We ran r2SCAN+rVV10 on cubic SrTiO₃(110) on a hexagonal InGaO₃(11-20) substrate and found that its work of separation is 1.55 J/m², its shortest distance across is 1.91 Å and its interface dipole is 0.502 eV.

When 2L-CaHCl is calculated with r2SCAN+rVV10, the work of separation is 0.403 J/m², the shear stiffness is 72.1 GPa/nm and the gap between the layers' outermost nuclei is 2.17 Å.

We ran r2SCAN+rVV10 on orthorhombic antiperovskite Ba₃GeO(010) on a Ruddlesden-Popper Ca₃Ti₂O₇(100) substrate and found that its work of separation is 0.826 J/m², its shortest distance across is 2.23 Å and its interface dipole is 0.0449 eV.

When tetragonal Ni₃P(110) on a fluorite-type RaF₂(110) substrate is calculated with r2SCAN+rVV10 (remark: this method failed a lab check: work of separation), the work of separation is 0.400 J/m².